O₁₉Sr₈V₆ (#5) by r2SCAN+U → volume per atom 13 Å³ per atom
NiO₄RhZn (#74) by r2SCAN+U → bulk modulus 182 GPa
Mg₂O₅Y₂ (#11), without spin polarization by r2SCAN+U → theoretical density 4.50 g/cc
ZrNbFe4 (F-43m) by PBEsol → volume per atom 13 Å³ per atom